When one triplet O2 molecule in vitreous SiO2 (passing through one cell's bottleneck ring (7 Si, 7 O), centered 2.25 Å from the nearest glass atom before insertion, nearest contact O···O = 2.52 Å) is calculated with r2SCAN+rVV10 (remark: not checked against measurements; a learned potential made the glass; the search can miss sites where the gas takes an electron or reacts), the Ea for permeation (highest transition state on the easiest route through the glass vs. the free gas) is 0.45 eV, the migration barrier from the lowest-energy site to the highest saddle point on the most favorable path through the glass is 0.74 eV and the ZPVE contribution to the permeation energy barrier is 0.05 eV.